DFT results

When hydrolytic Si–O cleavage facilitated by aqueous H2PO4⁻ in a SiF3-OSi(OH)3 cluster representing SiO2 (3 added explicit waters, c(etchant) = 1 mol/L, along the associative path) is calculated with PBE0-D3(BJ)/SMD//B3LYP-D4 (remark: this method missed its lab check; the change with temperature is unreliable; a lower path may exist), the log10 of the Eyring rate constant per bond (s⁻¹) at 80 °C and 1 M etchant is 5.7 and the log10 of the Eyring rate constant per bond (s⁻¹) at 160 °C and 1 M etchant is 7.0.

We ran transition-state theory on ωB97M-V//r2SCAN+rVV10 on acetic acid adsorbed on a-SiO2 (4.1 OH/nm²) (1.45 nm² of surface per supercell) (remark: not checked against measurements; one patch of a glass that a learned potential made; the slab has a lower form) and found that its Arrhenius desorption activation energy of the intact molecule at 250 °C is 0.96 eV, its 150 °C rate constant for desorption as the intact molecule, as log10(k/s⁻¹) is 6.4, its 250 °C rate constant for desorption as the intact molecule, as log10(k/s⁻¹) is 8.6, its 350 °C rate constant for desorption as the intact molecule, as log10(k/s⁻¹) is 10.0 and its 450 °C rate constant for desorption as the intact molecule, as log10(k/s⁻¹) is 11.1.

We ran rev-vdW-DF2//r2SCAN+rVV10 on the reaction Hf(NO3)4 → HfN4O12* (with its ring open) at a full inhibitor layer of aniline (bound by aniline → C6H6N* + ½ H2; 5.4 per nm²), less one molecule per cell, on bare Cu(111) (1.48 nm² cell) (remark: not checked against measurements; from a constrained structure, not a true saddle; the top may be a constrained point on the way into the layer) and found that its ETS − E(separated reactants) is 1.67 eV.

When interstitial H in amorphous Ga-Zn oxide (Ga:Zn = 1:1) (charge -1, as a hydroxyl whose O is bonded to Zn at 1.88 Å, Zn at 1.98 Å, with the next O 1.61 Å from H) is calculated with r2SCAN (remark: a learned potential made the glass; this method's wavenumbers just missed their lab check), the harmonic O-H stretching frequency is 3237 cm⁻¹, the O–H distance is 0.986 angstrom and the Bader charge of H is 0.60 e.

When a substitutional N impurity paired with a substitutional Au impurity (N_Si–Au_Si) in Si-I (charge -1, spin 1/2, about Cs symmetry, nucleus: Si with 4 Si at 2.36 to 2.37 Å, 5.9 Å from the atom with the most spin, mean of 2 alike) is calculated with HSE06 (remark: the isotropic part lacks core polarization), the smallest-magnitude principal value of the ²⁹Si hyperfine tensor is -27.5 MHz, the intermediate-magnitude principal value of the ²⁹Si hyperfine tensor is -28.5 MHz and the silicon-29 hyperfine interaction along the principal axis of strongest coupling is -40.3 MHz.

When gaseous SnI3 is calculated with ωB97M-V//PBE0-D3(BJ), the spin multiplicity of the lowest-energy spin state is 2.

When the reaction Ru(dmbd)* → Ru(CH3C(CH2)C(CH2)CH2)* + H* on Ru(10-15) (dmbd: 2,3-dimethylbutadiene) is calculated with optB88-vdW//rev-vdW-DF2 (remark: this method puts whole depositions too far uphill), the surface reaction energy ΔE, each adsorbate in its own cell is -0.56 eV.

We ran HSE06-D3(BJ)//r2SCAN+rVV10 on the etch step *Zn + *OH + HF(g) → *Zn-F + H2O(g) (HF turning OH into H2O, with its F going to Zn; once the site has reacted with 1 HF) on bare amorphous InGaZnO4 (1.16 nm² cell) (remark: not checked against measurements; one patch of a glass that a learned potential made) and found that its adsorption energy E_ads prior to reaction, with negative values for exothermic adsorption is -0.16 eV and its overall reaction energy at the most favorable site found, separated reactants to separated products is 0.31 eV.

We ran HISS + transition-state theory with a kT/h prefactor on a near-interface Ge dangling-bond defect backed by one Ge and two Si at SiO2 on relaxed Si0.25Ge0.75(001) (0.9 Å into the Si0.25Ge0.75 from interface 1, total charge +1, reaction: Ge-H + H in a bond of the channel → bare Ge + H2) (remark: one path at one site in one model; the same calculation in HSE06 missed its lab check) and found that its decadic logarithm of the forward rate constant in 1/s, corrected for zero-point energy, at 125 °C is -3.1, its decadic logarithm of the forward rate constant in 1/s, corrected for zero-point energy, at 400 °C is 3.7, its log10 k_−1 (k_−1 in s⁻¹, reverse step, ZPE-corrected) at 125 °C is 6.0 and its log10 k_−1 (k_−1 in s⁻¹, reverse step, ZPE-corrected) at 400 °C is 9.1.

When the reaction benzaldehyde → benzaldehyde* (bound by its C and its O) on amorphous Al2O3 with 7.2 OH per nm² (1.11 nm² cell, gas at 10 Pa) is calculated with transition-state theory on optB88-vdW//r2SCAN+rVV10 (remark: r2SCAN+rVV10 missed its lab check on sticking probabilities; one patch of a glass that a learned potential made; the slab has a lower form; with estimated vibrations), the decadic logarithm of the rate coefficient in s⁻¹ for reaction out of the adsorbed state at 250 °C is 0.2.

When an In atom (with a share of the trapped electrons; neighbours O at 2.07, 2.17, 2.26 and 2.37 Å; nearest metal Ga at 2.65 Å; 1.45 Å from the defect) at an O vacancy (charge 0; the missing O was bonded to 1 In and 3 Ga; nearest metals In at 1.5 Å, Ga at 1.6 Å, Ga at 2.7 Å, Ga at 2.7 Å and Ga at 3.1 Å) in amorphous In-Ga oxide (In:Ga = 1:1) is calculated with r2SCAN (remark: such values missed their lab check, which had only other elements; a learned potential made the glass; includes a lasting rearrangement of the glass), the QCC C_Q for In-115 is -406 MHz and the asymmetry parameter η of the electric field gradient tensor is 0.74.

When gaseous ZrCl3(acac)⁺ (doublet, cation of: (acetylacetonato)trichlorozirconium) is calculated with ωB97X-D3(BJ), the distance from central Zr to ligand Cl is 2.296 angstrom, the shortest Zr–O bond length (central atom to ligand) is 2.201 angstrom, the maximum Zr–O distance (central atom to ligand) is 2.275 angstrom, the θ_min(Cl–Zr–Cl) is 103 deg, the maximum bond angle θ(Cl-Zr-Cl) is 116 deg and the minimum bond angle θ(Cl–Zr–O) is 86 deg.

We ran RPBE//rev-vdW-DF2 on the SiClF3* ⟶ SiClF2* + F* dissociation on the mixed Ru/Si-terminated (110) facet of RuSi (CsCl type) (remark: the saddle is mainly another motion than the bond's breaking) and found that its ETS relative to the gas-phase reactant is 1.51 eV.

When dissociative electron ionisation of an isolated Mo(CO)6 molecule into Mo(CO)5⁺, neutral CO and 2 outgoing electrons is calculated with B2GP-PLYP-D3(BJ)//ωB97X-D3(BJ) (remark: not checked against measurements), the thermochemical threshold at 0 K is 10.17 eV.

We ran r2SCAN+rVV10 on AlMe3 adsorbed on amorphous Si3N4 with 4.3 F and 4.3 NH per nm² (molecular adsorption, coverage 0.86 nm⁻²) (remark: not checked against measurements; one small patch, and a learned potential made the glass; counts from the monomer, though the vapour can be largely dimers; the surface is metastable, as it has a lower form) and found that its binding energy to the surface (negative if bound) is -1.07 eV.

When In at the Cu(111)/TiN(111) coincidence interface with Ti-terminated TiN (area per solute 0.66 nm², supercell with 4:3 surface cells, rotation angle 30°, in-plane strains in TiN of -2.4% and -2.4%) is calculated with RPBE (remark: the same calculation in r2SCAN missed its lab check; an idealized interface, with no sites tried inside the TiN; the conductor would break within itself first), the Rice-Wang change in work of separation per solute atom, solute on the Cu fracture surface (negative if embrittling) is -0.79 eV.

When a two-atom system of uncharged Ar and Rb in free space (lowest-lying state found, measured from the free-atom dissociation limit) is calculated with scalar-relativistic PBE0 (remark: not checked against measurements), the interatomic potential energy U(r) at r = 1.1 Å is 96.51 eV, the interatomic potential energy U(r) at r = 1.2 Å is 68.75 eV, the interatomic potential energy U(r) at r = 1.3 Å is 49.91 eV, the interatomic potential energy U(r) at r = 1.4 Å is 36.86 eV, the interatomic potential energy U(r) at r = 1.5 Å is 27.05 eV and the interatomic potential energy U(r) at r = 1.6 Å is 19.83 eV.

We ran PBE0-D3(BJ)/SMD//B3LYP-D4 on the wet-etch reaction in which aqueous F⁻ breaks the Si-Si bond of silicon modeled as a Si(OH)3-SiH3 cluster (no further explicit waters, etchant at 1 mol/L, associative path) (remark: this method missed its lab check; the change with temperature is unreliable; with so few waters the separated reactants lie too high, so the etchant seems too reactive) and found that its log10 of the Eyring rate constant per bond (s⁻¹) at 80 °C and 1 M etchant is 8.7.

When a Ti atom (bonded to 4 N, and to 2 Ni of the surface) of intact adsorbed Ti(NMe2)4 on clean NiAl(110) (adsorbate coverage of 1.08 per nm²) is calculated with PBEsol ΔSCF on r2SCAN+rVV10 geometries (remark: its lab check passed, but had no case like this; its calibration, in a metal, may not carry over; less sure for a transition metal in a compound), the EB(Ti 2p3/2) (EF = 0, calibrated to one experimental line) is 455.20 eV.

When monoclinic (P21/c) HfO2 with Zr on 75% of the cation sites, with the dopants filling adjacent cation planes in turn, normal to the polar phase's b axis (stress-free, Zr24Hf8O64 cell) is calculated with LDA (remark: not checked against measurements), the relative energy (polar Pca2_1 phase = 0) is -41.6 meV per formula unit.

When TiN (space group Fm-3m, No. 225) (compressed along the [111] axis, cell otherwise free to relax) is calculated with r2SCAN, the lowest phonon frequency at 18% compressive strain (small-supercell wavevectors, translational modes excluded, negative if imaginary) is 3.22 THz.

When H on N's site in InAl7N8 (space group Cm) (an ordered alloy, on the 4b site with 3 Al + 1 In neighbours at a mean 1.92 Å) is calculated with r2SCAN, the nearest-neighbour H–In distance, charge state +2 is 1.98 angstrom, the off-center distance of the H dopant, charge state +2 is 0.10 angstrom, the nearest-neighbour H–Al distance, charge state 0 is 1.65 angstrom and the off-center distance of the H dopant, charge state 0 is 1.34 angstrom.

We ran ωB97M-V/C-PCM//B3LYP-D4 with no outer waters on the aqueous half-reaction [RuO2F(OH)2]⁻ + H2O + 2 H⁺ + 2 e⁻ ⇌ [RuF(OH)4(H2O)]⁻ (remark: the same calculation in ωB97M-V/SMD missed its lab check; a closed shell was kept, though an open one is lower) and found that its E°_red (vs. SHE) is 1.11 V.

We ran RPBE//rev-vdW-DF2 on the decomposition AlH(CH3)Cl* → Al(CH3)Cl* + H* over Al-terminated γ-TiAl(110) (remark: this method puts whole depositions too far uphill) and found that its surface reaction energy ΔE, each adsorbate in its own cell is -0.42 eV.